Calculated properties

VPt (space group P4/mmm) | r²SCAN | formation enthalpy -0.62 eV per atom
BeIn2SiN4 (space group I-42m) | PET-OMAD-S (machine-learned potential) | formation enthalpy -0.53 eV per atom
Rh-Ni-Ag-Al compound RhNi2AgAl4 (space group P4/mmm) | rev-vdW-DF2 | formation enthalpy -0.55 eV per atom
calcium nickel gallium silicide (CaNi2GaSi) (space group I4mm) | HSE06 | formation enthalpy -0.52 eV per atom
Pt-Zn compound Pt5Zn (space group Cmmm) | BLYP | formation enthalpy -0.26 eV per atom
Ca-La-Pd-Zn compound CaLaPdZn2 (space group Imm2) | AM05 (remark: doubtful: it includes the strain energy of another functional's geometry) | formation enthalpy -0.43 eV per atom
LaYTe2N6 (space group Amm2) | rVV10 (remark: doubtful: it includes the strain energy of another functional's geometry) | formation enthalpy -0.02 eV per atom
Au3SbSe4 (space group P-43m) | PBEsol | formation enthalpy 0.10 eV per atom
yttrium iridium boride (Y2Ir6B) (space group Fm-3m) | PBEsol | formation enthalpy -0.63 eV per atom
Sr3BPO3 (space group P63/mmc) | PBEsol+D3(BJ) (remark: doubtful: it includes the strain energy of another functional's geometry) | formation enthalpy -2.43 eV per atom
Sb3Al2PAs4 (space group R3m) | LAK (remark: doubtful: it includes the strain energy of another functional's geometry) | formation enthalpy -0.04 eV per atom
tungsten vanadium boride (W2VB4) (space group Immm) | HSE06 | formation enthalpy -0.54 eV per atom
Nb3VC2N2 (space group Pmm2) | PET-OMat-S (machine-learned potential) | formation enthalpy -0.73 eV per atom
orthorhombic lanthanum orthotantalate | r²SCAN | formation enthalpy -3.52 eV per atom
Zn5S2SeTe2 (space group I-4m2) | r²SCAN | formation enthalpy -0.75 eV per atom
ordered Al0.25Ga0.75Te (space group Pm-3m) | r²SCAN | formation enthalpy -0.24 eV per atom
TiNbSi4C6 (space group Pmm2) | r2SCAN-L | formation enthalpy -0.17 eV per atom
PtPdTe3S (space group P3m1) | rev-vdW-DF2 | formation enthalpy -0.29 eV per atom
SnGeCO6 (space group P312) | SOGGA11 | formation enthalpy -0.45 eV per atom
Ag-Pb compound Ag5Pb (space group R32) | HSE06 | formation enthalpy 0.03 eV per atom
CaPdBr5 (space group C2/c) | PBEsol | formation enthalpy -1.17 eV per atom
iron aluminum silicide (Fe2AlSi2) (space group P-3m1) | PBEsol | formation enthalpy -0.41 eV per atom
Pd-Ag-Ga compound Pd2AgGa (space group P4/mmm) | RPA@r2SCAN | formation enthalpy -0.49 eV per atom
RbAu3Si (space group R3m) | N12 | formation enthalpy -0.16 eV per atom
Pt5Li (space group P4/mmm) | PET-OMat-S (machine-learned potential) | formation enthalpy -0.16 eV per atom
HfZr2GeO8 (space group Cmm2) | LDA (remark: doubtful: it includes the strain energy of another functional's geometry) | formation enthalpy -3.30 eV per atom
LaAgSeTe (space group R-3m) | HSE06 | formation enthalpy -1.40 eV per atom
NaIn2SbTe2 (space group I-4m2) | PBEsol | formation enthalpy -0.35 eV per atom
Sr2Ge4Sb3As (space group Cm) | PET-OMAD-S (machine-learned potential) | formation enthalpy -0.34 eV per atom
K3Na6AsP2 (space group Immm) | LDA | formation enthalpy -0.37 eV per atom
Li2YSbTeSe3 (space group Pm) | r²SCAN | formation enthalpy -1.23 eV per atom
W-Ni-Cd compound WNi3Cd2 (space group P4/mmm) | SevenNet-0 (machine-learned potential) | formation enthalpy 0.01 eV per atom